formula & system & theory & remark & Bader charge on O in the ground state [e] & Bader charge of O with the core hole (hole charge included) [e] \\
\hline
SiO$_{2}$(101) (α-cristobalite, single SiOH: 4.9 nm⁻²) & surface O atom (bonded to H and Si, and to Hf of the adsorbate; level with the adsorbate-free surface's top heavy atom) beside the adsorbed product of the step Hf-O-H* + GaMe3 → Hf-O-GaMe2* + CH4 (earlier: HfCl4 binds at O-H and loses Cl as HCl, then H2O replaces the grafted group's Cl with OH, releasing HCl (three times)), at a coverage of 0.61/nm² & r²SCAN on r²SCAN+rVV10 geometries & the product may have lower forms & -1.46 & -0.90 \\